Computed values

With PBEsol ΔSCF on r2SCAN+rVV10 geometries, we obtain for a surface Mg atom (bonded to 5 O, and to O of the adsorbate; 0.1 Å above the adsorbate-free surface's top heavy atom; one of 2 alike) beside reacted acetylacetone (enol) (split into C5H7O2 (on Mg) and H (on O)) on bare MgO(100) (coverage 0.71 per nm²) (remark: its calibration, in a metal, may not carry over; other products may be lower) a core-level Mg 2p3/2 binding energy (from the vacuum level of the adsorbate-free surface, calibrated to one measured line) of 53.54 eV.